Calculated properties

TlPbSnBr5 in C2/c / r2SCAN+rVV10 / nearest-neighbour bond length d(Sn–Br): 2.74 Å / nearest-neighbour bond length d(Pb–Br): 2.99 Å / nearest-neighbour bond length d(Tl–Br): 3.19 Å
K3Sn(CO3)(PO4) in P2_1/m / r²SCAN / nearest-neighbour bond length d(C–O): 1.27 Å / nearest-neighbour bond length d(P–O): 1.51 Å / nearest-neighbour bond length d(Sn–O): 2.13 Å / nearest-neighbour bond length d(K–O): 2.53 Å
MgPdPt6 in P4/mmm / r²SCAN / nearest-neighbour bond length d(Mg–Pt): 2.77 Å / nearest-neighbour bond length d(Pd–Pt): 2.77 Å / dNN(Pt–Pt): 2.77 Å
La3RhSn5 in P-62m / r²SCAN / nearest-neighbour bond length d(Rh–Sn): 2.91 Å / nearest-neighbour bond length d(La–Rh): 3.03 Å / dNN(Sn–Sn): 3.13 Å
BiSc2NbO8 in Cmmm / r²SCAN / nearest-neighbour bond length d(Nb–O): 1.97 Å / nearest-neighbour bond length d(Bi–O): 2.04 Å / nearest-neighbour bond length d(Sc–O): 2.08 Å
Sc2Mn3Ru in C2/m / r²SCAN / dNN(Mn–Mn): 2.52 Å / nearest-neighbour bond length d(Mn–Ru): 2.61 Å / nearest-neighbour bond length d(Sc–Ru): 2.88 Å
Tl2CaCeSe4 in P2/m / r2SCAN+rVV10 / nearest-neighbour bond length d(Ce–Se): 2.82 Å / nearest-neighbour bond length d(Ca–Se): 2.95 Å / nearest-neighbour bond length d(Tl–Se): 3.23 Å
CsLu2Cu3Se5 in Cmcm / r²SCAN / nearest-neighbour bond length d(Cu–Se): 2.36 Å / nearest-neighbour bond length d(Lu–Se): 2.78 Å / nearest-neighbour bond length d(Cs–Se): 3.49 Å
Sr2Pt4AgZn3 in P-4m2 / r²SCAN / nearest-neighbour bond length d(Pt–Zn): 2.48 Å / nearest-neighbour bond length d(Pt–Ag): 2.68 Å / nearest-neighbour bond length d(Sr–Pt): 3.21 Å
La4YGa5 in P4/mmm / r²SCAN / nearest-neighbour bond length d(Y–Ga): 3.08 Å / nearest-neighbour bond length d(La–Ga): 3.25 Å
Zr2Fe2Ga in P4/mbm / r²SCAN / dNN(Fe–Fe): 2.24 Å / nearest-neighbour bond length d(Zr–Fe): 2.66 Å / nearest-neighbour bond length d(Fe–Ga): 2.79 Å
Ag2SO4 in Fd-3m / r²SCAN / nearest-neighbour bond length d(S–O): 1.49 Å / nearest-neighbour bond length d(Ag–O): 2.50 Å
CsTl2Br4 in Cmcm / r2SCAN+rVV10 / nearest-neighbour bond length d(Tl–Br): 2.96 Å / nearest-neighbour bond length d(Cs–Br): 3.62 Å
AgGa5 in P4/mmm / r²SCAN / nearest-neighbour bond length d(Ag–Ga): 2.88 Å / dNN(Ga–Ga): 2.88 Å
TaVWMo in F-43m / r²SCAN / nearest-neighbour bond length d(Ta–V): 2.73 Å / nearest-neighbour bond length d(V–Mo): 2.73 Å / nearest-neighbour bond length d(W–Mo): 2.73 Å
Cs2MgS2 in Ibam / r2SCAN+rVV10 / nearest-neighbour bond length d(Mg–S): 2.47 Å / nearest-neighbour bond length d(Cs–S): 3.50 Å
BaCaFeN2 in C2/m / r²SCAN / nearest-neighbour bond length d(Fe–N): 1.86 Å / nearest-neighbour bond length d(Ca–N): 2.40 Å / nearest-neighbour bond length d(Ba–N): 2.72 Å
CoIr in P4/mmm / r²SCAN / nearest-neighbour bond length d(Co–Ir): 2.59 Å
Cs3RuBr7 in P4/mbm / r2SCAN+rVV10 / nearest-neighbour bond length d(Ru–Br): 2.48 Å / nearest-neighbour bond length d(Cs–Br): 3.57 Å
Dy6SeO12 in R-3 / r²SCAN / nearest-neighbour bond length d(Se–O): 1.84 Å / nearest-neighbour bond length d(Dy–O): 2.17 Å
Pt3Zn5 in Cmmm / r²SCAN / nearest-neighbour bond length d(Pt–Zn): 2.55 Å
Na2Co3O6 in C2/m / r2SCAN+U / nearest-neighbour bond length d(Co–O): 1.88 Å / nearest-neighbour bond length d(Na–O): 2.34 Å
NaIn2CrCl6 in P21/c / r2SCAN+U+rVV10 / nearest-neighbour bond length d(Cr–Cl): 2.35 Å / nearest-neighbour bond length d(Na–Cl): 2.69 Å / nearest-neighbour bond length d(In–Cl): 3.19 Å
Nb3Fe8Ga in R3m / r²SCAN / dNN(Fe–Fe): 2.41 Å / nearest-neighbour bond length d(Nb–Fe): 2.79 Å / nearest-neighbour bond length d(Fe–Ga): 2.81 Å
Ta6Nb5Au in Immm / r²SCAN / nearest-neighbour bond length d(Ta–Nb): 2.78 Å / nearest-neighbour bond length d(Ta–Au): 2.87 Å
Li2CeNiO4 in I-4m2 / r2SCAN+U / nearest-neighbour bond length d(Ni–O): 2.05 Å / nearest-neighbour bond length d(Li–O): 2.14 Å / nearest-neighbour bond length d(Ce–O): 2.20 Å
Ni2MnTe3 in P21/m / r2SCAN+rVV10 / nearest-neighbour bond length d(Ni–Te): 2.50 Å / nearest-neighbour bond length d(Ni–Mn): 2.68 Å
SrMg8Ag4 in I4/mmm / r²SCAN / dNN(Ag–Ag): 2.84 Å / nearest-neighbour bond length d(Mg–Ag): 2.87 Å / nearest-neighbour bond length d(Sr–Mg): 3.45 Å
Rb2CeI4Cl2 in C2/m / r2SCAN+rVV10 / nearest-neighbour bond length d(Ce–Cl): 2.59 Å / nearest-neighbour bond length d(Ce–I): 3.02 Å / nearest-neighbour bond length d(Rb–Cl): 3.33 Å
RbK2PuF6 in P21/c / r2SCAN+U / nearest-neighbour bond length d(Pu–F): 2.27 Å / nearest-neighbour bond length d(K–F): 2.60 Å / nearest-neighbour bond length d(Rb–F): 2.68 Å
ordered TiGe0.25Si1.75 in I2_12_12_1 / r²SCAN / dNN(Si–Si): 2.51 Å / nearest-neighbour bond length d(Ti–Si): 2.54 Å / nearest-neighbour bond length d(Ti–Ge): 2.56 Å
C13H16BNO2 in C2/c / r2SCAN+rVV10 / nearest-neighbour bond length d(C–H): 1.08 Å / nearest-neighbour bond length d(C–N): 1.17 Å / nearest-neighbour bond length d(B–O): 1.37 Å / dNN(C–C): 1.38 Å / nearest-neighbour bond length d(C–O): 1.47 Å